DFT results

BP/WSSe heterobilayer (BP above, WSSe ordered S–W–Se bottom to top) in the AbA Ba stacking, site order bottom to top, uppercase = anion, coherently strained layers
functional: rev-vdW-DF2 with spin-orbit coupling
remark: not checked against measurements
VBM at K relative to the vacuum level above: -5.001 eV
proportion of the valence-band-edge state localised in layer 1 from the bottom: 100 %
proportion of the valence-band-edge state localised in layer 2 from the bottom: 0.00 %
CBM energy at the K point referenced to the top-surface vacuum level: -4.388 eV
contribution of layer 1 from the bottom to the conduction band minimum: 7 %
contribution of layer 2 from the bottom to the conduction band minimum: 93 %

regular O site near the amorphous Al2O3/SnO(001) interface, 6.0 Å into the amorphous Al2O3 from interface 1, total charge +1, reaction: O-H → H on another O, sought towards the channel's middle
functional: HISS
remark: one path at one site in one model; the products have a lower arrangement; not checked against measurements
ETS − EFS: 0.18 eV
energy of reaction (final minus initial state): 0.56 eV